Computed values

compound & space group & functional & alloy formation enthalpy from the Pm-3n parent compounds Mo3Rh and Mo3Co [meV per atom] & Poisson's ratio νH in the Hill approximation & polycrystalline longitudinal sound velocity [km/s] & vt (polycrystal) [km/s] & elastic Debye temperature θD [K] \\
\hline
Mo6CoRh & Pm-3 & GGA-PBEsol & 6.093 & 0.323 & 6.368 & 3.254 & 444.6 \\